Compound; Symmetry; System; Theory; Remark; E_form [eV]
Cd2Sb2O7; Fd-3m; neutral O vacancy (4-fold site), 44-atom cell, from the pure elements; GGA-PBEsol; -; 3.36
RuNi; R-3m; neutral Ru vacancy, 32-atom cell, Ru-rich; GGA-PBEsol; -; 1.70
orthorhombic GaIn2P3; Imm2; v(Ga)^× center, 30-atom cell, from the pure elements; DFT-LDA; doubtful: it includes the strain energy of another functional's geometry; 4.44
monoclinic NbO5Ta; Pm; v(O)^× center (site 5 of 5), 28-atom cell, from the pure elements; GGA-PBEsol; -; 5.98
tetragonal ordered Hf0.5Zr0.5O2; I41/a; Zr(Hf)^× center, 24-atom cell, from the pure elements; WC; doubtful: it includes the strain energy of another functional's geometry; 0.19
half-Heusler PtSbSc; -; Sc(Sb)^× center, 24-atom cell, from the pure elements; PET-OMat-S (machine-learned potential); -; 1.35
trigonal CoFe3NiPt; P3m1; v(Ni)^× center, 36-atom cell, from the pure elements; PET-OMat-S (machine-learned potential); -; 1.12
hexagonal ClCu2N2Sc; P-6m2; v(N)^× center, 24-atom cell, from the pure elements; PET-OMat-S (machine-learned potential); -; -1.29
orthorhombic InN4Sc2Y; Pmm2; Ne(i)^× center, under +2% of biaxial strain in the (001) plane (on the ordered crystal's own axes), 32-atom cell, from the pure elements; optB88-vdW; doubtful: it includes the strain energy of another functional's geometry; 5.50
trigonal S2Se4Zr3; P-3m1; v(Zr)^× center (next to 6 Se), 36-atom cell, from the pure elements; SevenNet-l3i5+D3(BJ) (machine-learned potential); -; 6.88
rhombohedral As2SrZr; R-3m; v(Sr)^× center, 28-atom cell, from the pure elements; DFT-LDA; doubtful: it includes the strain energy of another functional's geometry; 4.49
trigonal HfTe2; P-3m1; Te(i)^× center, 27-atom cell, Hf-rich; GGA-PBE; doubtful: it includes the strain energy of another functional's geometry; 5.38
GeSi5C5Sn; P3m1; neutral C vacancy (site 3 of 5), 36-atom cell, from the pure elements; PET-OMAD-S (machine-learned potential); -; 2.71
tetragonal ordered Hf0.2Zr0.8N; I4/m; v(N)^× center (next to 1 Hf and 5 Zr), 30-atom cell, from the pure elements; r²SCAN; -; 3.63
trigonal MoN2Nb; P3m1; v(Mo)^× center (site 2 of 2), 32-atom cell, from the pure elements; optB88-vdW; doubtful: it includes the strain energy of another functional's geometry; 1.01
orthorhombic Ge2O8SiW; Cmm2; v(O)^× center (site 2 of 4), 24-atom cell, from the pure elements; GGA-PBEsol; -; 4.33